Calculated properties

Si(111) with every atop Si site capped by one H atom, ordered monolayer of the alkene C10H20 (Si-H* + R-CH=CH2 → Si-CH2CH2R*, R = octyl), 3.13 molecules per nm², 2 per cell; rev-vdW-DF2 (remark: this kind of calculation missed its lab check; such changes were mostly too negative); work function shift ΔΦ on coating (vacuum-level step, excluding band bending) -0.68 eV